First-principles data

CaY5Ru4 (P4/mmm); r2SCAN meta-GGA; resistivity times mean free path along worst axis 17.7 ×10⁻¹⁶ Ω m²
Au2 Cu1 Zn1 (I-4m2, tetragonal); r2SCAN meta-GGA; nearest neighbours (Au–Zn) 2.71 Å; nearest neighbours (Cu–Au) 2.71 Å
Bi1 Se3 Sr1 (C2/m, monoclinic); r2SCAN+rVV10; elastic constant (C46) 2.3 GPa
Ba3Au2Zn2As4 (P-3m1); r2SCAN+rVV10; volume 25.8 Å³/atom